Calculated properties

Calculations on the [PtCl(OH)$_{5}$]²⁻ anion in water (octahedral structure, 2S + 1 = 1) with B3LYP-D4/C-PCM with 12 explicit outer waters yield an average platinum–chlorine bond length of 2.369 Å, an average platinum–hydroxide bond distance of 2.026 Å, a number of solute–H···OH₂ hydrogen bonds to the outer waters of 4 and a number of H-bonds accepted from outer-shell waters of 11.
With B3LYP-D4/C-PCM with 12 explicit outer waters, we obtain for the water-solvated [PtCl2(H2O)2] complex (S = 0 state in square-planar geometry) an average platinum–chlorine bond length of 2.314 Å, a Pt–water bond distance (avg.) of 2.072 Å, a number of solute–H···OH₂ hydrogen bonds to the outer waters of 4 and a number of H-bonds accepted from outer-shell waters of 3.